According to PBEsol on r²SCAN geometries, ruthenium impurity atoms dissolved in W (#223) (remark: the same calculation in r2SCAN missed its lab check on differences between solutes) has an equilibrium activation energy for diffusion by the vacancy mechanism, relative to its most stable site of 6.63 eV.
According to DFT-r2SCAN, ruthenium impurity atoms dissolved in Zr (#194) (remark: this method missed its lab check on differences between solutes) has an equilibrium activation energy for diffusion by the vacancy mechanism, relative to its most stable site of 2.94 eV.
At the optB86b-vdW on r²SCAN geometries level, dissolved Ru in Nb (Im-3m) (remark: the same calculation in r2SCAN missed its lab check on differences between solutes) shows an equilibrium activation energy for diffusion by the vacancy mechanism, relative to its most stable site of 4.27 eV.